At the MACE-MPA-0 (machine-learned potential) level, LaTe (Fm3̄m) (lattice fixed to that of CeTe) (remark: without LO-TO splitting) shows a highest Γ-point phonon frequency of 151 1/cm. At the DFT-PBE level, TaNbP₂ (Imm2) (-2.4% equibiaxial strain in (010)) (remark: without LO-TO splitting) shows a highest Γ-point phonon frequency of 405 1/cm. According to DFT-PBEsol, InSe (Pnnm) (remark: without LO-TO splitting) has a highest Γ-point phonon frequency of 225 1/cm. When InSe (γ (3R), R3m) is measured, the highest zone-centre phonon is 225 cm⁻¹ (single crystal, A1 nonpolar mode, Raman scattering). According to DFT-PBEsol, CdAg (Pm-3m) (remark: without LO-TO splitting) has a highest Γ-point phonon frequency of 138 1/cm. According to PET-MAD-S 1.6 (machine-learned potential), InSrN (P4₂/mmc) (remark: without LO-TO splitting) has a highest Γ-point phonon frequency of 560 1/cm. At the DFT-PBEsol level, L10 NiFe (+5.4% [110]/[001] shear strain) (remark: without LO-TO splitting) shows a highest Γ-point phonon frequency of 312 1/cm. At the r2SCAN+rVV10+SOC level, Zn3SeTe2 (I-4m2) (remark: without LO-TO splitting) shows a highest Γ-point phonon frequency of 209 1/cm. According to rigid-ion Morse (force field), SrCaTiSnO₆ (Pmmm) (remark: without LO-TO splitting) has a highest Γ-point phonon frequency of 824 1/cm.